DFT results

The band of the Si-O stretch of OH bonded to Si (mixed with the motion of the slab's own bonds; the lower in wavenumber of 2 such; one mode per cell) at the reacting site before the step O-H* + SiPh(OMe)3 → O-SiPh(OMe)2* + MeOH on amorphous SiO₂ with 4.1 OH/nm² (simulation cell of 1.5 nm²) was studied in r²SCAN+rVV10 (remark: not checked against measurements; one small patch, and a learned potential made the glass; less sure, as it couples to atoms that were held), where its IR band intensity per simulation cell (electric field along the surface normal) equals 10 km/mol.